Calculated properties

bare In0.5Ga0.5As (110) substrate, Cl atom (bonded to Ga of the surface) of reacted Si2Cl6 (split into Cl5Si2 (on As) and Cl (on Ga)), at a coverage of 0.69/nm² by r2SCAN ΔSCF on r2SCAN+rVV10 geometries (remark: its lab check passed, but had no case like this; the alloy is an ordered stand-in; other products may be lower) => binding energy E_b of the chlorine 2p3/2 level with respect to the vacuum level of the surface without adsorbates (calibrated to one measured line) 202.82 eV
low-cristobalite SiO2 (101) facet terminated by single silanols at 4.9/nm², Cl atom (in C2H7Cl2HfN2; bonded to Hf; accepting an H bond from O; one of 2 alike) of the adsorbed product of the step O-HfCl3* + Me2NNH2 → O-HfCl2(NHNMe2)* + HCl (earlier: HfCl4 binds at O-H and loses Cl as HCl), at a coverage of 0.61/nm² by PBEsol ΔSCF on r2SCAN+rVV10 geometries (remark: its lab check passed, but had no case like this; the product may have lower forms) => binding energy E_b of the chlorine 2p3/2 level with respect to the vacuum level of the surface without adsorbates (calibrated to one measured line) 204.62 eV
bare anatase TiO2(101), Cl atom (bonded to Ti, and to Ti of the surface; one of 3 alike) of intact adsorbed TiCl4, coverage 0.86 per nm² by PBEsol ΔSCF on r2SCAN+rVV10 geometries (remark: its lab check passed, but had no case like this) => binding energy E_b of the chlorine 2p3/2 level with respect to the vacuum level of the surface without adsorbates (calibrated to one measured line) 203.72 eV
bare W(110), Cl atom (bonded to Si) of intact adsorbed Si(nPr)Cl3, coverage 0.88 per nm² by PBEsol ΔSCF on r2SCAN+rVV10 geometries (remark: its lab check passed, but had no case like this; at best metastable, as a reacted form is lower; a charge-transfer final state, so the main line may lie higher) => binding energy of the Cl 2p3/2 photoemission line (zero at the Fermi level, calibrated using one measured line) 200.51 eV
hydroxylated (0001) surface of wurtzite ZnO with 5.6 bridging OH groups per nm², Cl atom (bonded to Hf, and to Zn of the surface; one of 3 alike) of intact adsorbed HfCl4, at a coverage of 0.92/nm² by PBEsol ΔSCF on r2SCAN+rVV10 geometries (remark: its lab check passed, but had no case like this; the slab has an unscreened polarization field; the slab's own field lowers the top's lines by roughly 0.2 eV against the substrate's; a bond of the surface opens) => binding energy E_b of the chlorine 2p3/2 level with respect to the vacuum level of the surface without adsorbates (calibrated to one measured line) 202.42 eV
hydroxylated monoclinic HfO2(-111), with 2.3 terminal OH and 2.3 bridging OH per nm², Cl atom (bonded to Hf of the surface) of reacted PCl3 (split into Cl2P (on Hf and O) and Cl (on Hf)), coverage 0.76 per nm² by HSE06 ΔSCF on r2SCAN+rVV10 geometries (remark: its lab check passed, but had no case like this; other products may be lower) => binding energy E_b of the chlorine 2p3/2 level with respect to the vacuum level of the surface without adsorbates (calibrated to one measured line) 202.76 eV
clean Pd(111) surface, Cl atom (in Cl3Si; bonded to Si; one of 2 alike) of reacted Si2Cl6 (split into Cl3Si (on Pd), 2 × Cl (on Pd) and ClSi (on Pd)), at a coverage of 0.95/nm² by r2SCAN ΔSCF on r2SCAN+rVV10 geometries (remark: its lab check passed, but had no case like this; other products may be lower) => binding energy of the Cl 2p3/2 photoemission line (zero at the Fermi level, calibrated using one measured line) 198.27 eV
clean C54-TiSi2(001) slab, Cl atom (bonded to Si, and to Ti of the surface; one of 2 alike) of intact adsorbed SiCl2, at a coverage of 0.64/nm² by r2SCAN ΔSCF on r2SCAN+rVV10 geometries (remark: its lab check passed, but had no case like this; the thin slab distorts; the surface is metastable, as it has a lower form; at best metastable, as a reacted form is lower) => binding energy of the Cl 2p3/2 photoemission line (zero at the Fermi level, calibrated using one measured line) 199.56 eV
clean Pt(111) surface, Cl atom (in BCl2; bonded to B, and to Pt of the surface) of the adsorbed product of the step BCl3 → BCl2* + Cl*, at a coverage of 0.94/nm² by r2SCAN ΔSCF on r2SCAN+rVV10 geometries (remark: its lab check passed, but had no case like this; the program warned about the relaxation's electronic state; the product may have lower forms) => binding energy of the Cl 2p3/2 photoemission line (zero at the Fermi level, calibrated using one measured line) 198.47 eV
AlN(0001) with three OH and one H2O per four outermost Al atoms, one on each, Cl atom (bonded to B; accepting 2 H bonds from O; one of 3 alike) of intact adsorbed BCl3, at a coverage of 1.00/nm² by PBEsol ΔSCF on r2SCAN+rVV10 geometries (remark: its lab check passed, but had no case like this; the slab has an unscreened polarization field; the surface is metastable, as it has a lower form; the slab's own field lowers the top's lines by roughly 0.55 eV against the substrate's; a bond of the surface opens) => binding energy E_b of the chlorine 2p3/2 level with respect to the vacuum level of the surface without adsorbates (calibrated to one measured line) 203.90 eV
hydroxylated (0001) surface of α-Al2O3 with a bridging OH density of 15.3 nm⁻², Cl atom (in Cl4W; bonded to W; accepting 2 H bonds from O; one of 4 alike) of the adsorbed product of the step O-H* + WCl5 → O-WCl4* + HCl, at a coverage of 0.73/nm² by HSE06 ΔSCF on r2SCAN+rVV10 geometries (remark: its lab check passed, but had no case like this; the product may have lower forms) => binding energy E_b of the chlorine 2p3/2 level with respect to the vacuum level of the surface without adsorbates (calibrated to one measured line) 203.34 eV
(010)-oriented β-Ga2O3 with a hydroxylated surface (terminal OH: 5.8 × 10¹⁴ cm⁻², bridging OH: 5.8 × 10¹⁴ cm⁻²), Cl atom (in Cl3Ti; bonded to Ti; accepting an H bond from O) of the adsorbed product of the step O-H* + TiCl4 → O-TiCl3* + HCl, at a coverage of 0.73/nm² by HSE06 ΔSCF on r2SCAN+rVV10 geometries (remark: its lab check passed, but had no case like this; the product may have lower forms) => binding energy E_b of the chlorine 2p3/2 level with respect to the vacuum level of the surface without adsorbates (calibrated to one measured line) 204.07 eV
clean Cu(111) surface, Cl atom (bonded to 3 Cu of the surface; one of 2 alike) of the adsorbed product of the step WCl4* → WCl3* + Cl* (earlier: WCl5 dissociates at its bond to Cl), at a coverage of 1.14/nm² by RPBE ΔSCF on r2SCAN+rVV10 geometries (remark: its lab check passed, but had no case like this; the product may have lower forms) => binding energy of the Cl 2p3/2 photoemission line (zero at the Fermi level, calibrated using one measured line) 198.34 eV
bare TiN(100), Cl atom (bonded to Si) of intact adsorbed SiH3Cl, coverage 0.86 per nm² by PBEsol ΔSCF on r2SCAN+rVV10 geometries (remark: its lab check passed, but had no case like this; at best metastable, as a reacted form is lower; the hole is probably overscreened in this small cell; a charge-transfer final state, so the main line may lie higher) => binding energy of the Cl 2p3/2 photoemission line (zero at the Fermi level, calibrated using one measured line) 199.20 eV
clean Mo(110) surface, Cl atom (in Cl3OW; bonded to W, and to 3 Mo of the surface) of reacted WOCl4 (split into Cl3OW (on Mo) and Cl (on Mo)), at a coverage of 0.89/nm² by PBEsol ΔSCF on r2SCAN+rVV10 geometries (remark: its lab check passed, but had no case like this; other products may be lower) => binding energy of the Cl 2p3/2 photoemission line (zero at the Fermi level, calibrated using one measured line) 199.69 eV
Si(111), with one Cl on each top Si atom, surface Cl atom (bonded to Si of the adsorbate; 3.0 Å above the adsorbate-free surface's top heavy atom) beside reacted Si2H6 (split into SiH3 (on Si) and ClH3Si (with Cl from the slab, with no bond to the surface)), coverage 0.87 per nm² by r2SCAN ΔSCF on r2SCAN+rVV10 geometries (remark: its lab check passed, but had no case like this; other products may be lower) => binding energy E_b of the chlorine 2p3/2 level with respect to the vacuum level of the surface without adsorbates (calibrated to one measured line) 205.23 eV
hydroxyl-covered hexagonal La2O3(0001) bearing 10.0 OH groups per square nanometer, Cl atom (bonded to 2 La of the surface; accepting 3 H bonds from O) of reacted SiMe3Cl (split into C3H9Si (on O) and Cl (on La)), at a coverage of 0.83/nm² by PBEsol ΔSCF on r2SCAN+rVV10 geometries (remark: its lab check passed, but had no case like this; one of several forms of this termination; the surface is metastable, as it has a lower form; other products may be lower; a little less sure, as it converged slowly) => binding energy E_b of the chlorine 2p3/2 level with respect to the vacuum level of the surface without adsorbates (calibrated to one measured line) 201.51 eV
clean p(2×2)-reconstructed Si0.5Ge0.5(100) surface with asymmetric dimers, Cl atom (bonded to Si of the surface) of reacted SiH2Cl2 (split into ClH2Si (on Ge) and Cl (on Si)), at a coverage of 0.82/nm² by r2SCAN ΔSCF on r2SCAN+rVV10 geometries (remark: its lab check passed, but had no case like this; one random arrangement of the alloy; other products may be lower) => binding energy E_b of the chlorine 2p3/2 level with respect to the vacuum level of the surface without adsorbates (calibrated to one measured line) 203.94 eV
Si3N4(0001) (β phase, NH2: 6.0 nm⁻², NH: 6.0 nm⁻²), Cl atom (in Cl4H3N2Si2; bonded to Si; one of 4 alike) of the adsorbed product of the step N-Si(SiCl3)Cl2* + N2H4 → N-Si(SiCl3)Cl(NHNH2)* + HCl (earlier: Si2Cl6 binds at N-H and loses Cl as HCl; SiCl3 = trichlorosilyl), at a coverage of 0.67/nm² by HSE06 ΔSCF on r2SCAN+rVV10 geometries (remark: its lab check passed, but had no case like this; the product may have lower forms) => binding energy E_b of the chlorine 2p3/2 level with respect to the vacuum level of the surface without adsorbates (calibrated to one measured line) 204.65 eV
a-SiO2/a-InGaZnO4 stack (model 2), added Cl atom (bonded to 2 Zn at 2.28 to 2.51 Å with an angle of 106°; 3.7 Å into the amorphous InGaZnO4 from the interface) at an O vacancy with added 2 Cl (charge 0; 1.9 Å into the amorphous InGaZnO4 from the interface) in a stack by r2SCAN ΔSCF on HSE06 geometries (remark: atoms' shifts narrowly missed their lab check; one small model of the interface; includes a wider rearrangement of the stack) => Cl 2p3/2 photoelectron binding energy E_b (from the a-InGaZnO4 valence-band top, scale anchored to one experimental line) 196.76 eV
clean Al(111) surface, Cl atom (in Cl2HSi; bonded to Si, and to Al of the surface) of reacted SiHCl3 (split into Cl2HSi (on Al) and Cl (on Al)), at a coverage of 0.91/nm² by RPBE ΔSCF on r2SCAN+rVV10 geometries (remark: its lab check passed, but had no case like this; other products may be lower) => binding energy of the Cl 2p3/2 photoemission line (zero at the Fermi level, calibrated using one measured line) 199.40 eV
am-InGaZnO4 with a surface OH concentration of 6.9 per nm², Cl atom (in Cl2HHfO; bonded to Hf; accepting an H bond from O; one of 2 alike) of the adsorbed product of the step O-HfCl3* + H2O → O-HfCl2(OH)* + HCl (earlier: HfCl4 binds at O-H and loses Cl as HCl), at a coverage of 0.86/nm² by PBEsol ΔSCF on r2SCAN+rVV10 geometries (remark: its lab check passed, but had no case like this; one small patch, and a learned potential made the glass; the surface is metastable, as it has a lower form; the product may have lower forms) => binding energy E_b of the chlorine 2p3/2 level with respect to the vacuum level of the surface without adsorbates (calibrated to one measured line) 202.57 eV